Computed values

At the DFT-HSE06 level, monoclinic MgIn4Al2SiP8 (P2) shows a computed least direct gap of 2.01 eV and a computed band gap with spin-orbit coupling of 2.00 eV.

According to DFT-HSE06, trigonal HgSb2O6 (P-31m) has a computed least direct gap of 2.97 eV and a computed band gap with spin-orbit coupling of 2.10 eV.

At the DFT-r2SCAN level, orthorhombic cesium cadmium aluminum arsenide CsCdAl2As3 (Ama2) shows a computed least direct gap of 0.87 eV.

At the DFT-HSE06 level, La3Sc2Ga3O12 (Ia-3d) shows a computed least direct gap of 5.02 eV.